| Crystal | Space group | Case | Functional | Result |
|---|---|---|---|---|
| Sr2RuGaN | P4/mmm, tetragonal | - | DFT (PBEsol) | single-crystal elastic constant C33 325.2 GPa; single-crystal elastic constant C44 38.43 GPa; ħω_p (directional average) 4.362 eV; intraband plasma frequency ωp (E ∥ ab) 4.306 eV; free-carrier plasma energy in the c direction 4.474 eV; bulk resistivity × MFP, directional mean 16.81 10⁻¹⁶ Ω m² |
| Ba2H3Br | P-3m1, trigonal | sheared by +3% between the [11-20] and [1-100] axes | PBE0 | calculated direct band gap 4.106 eV |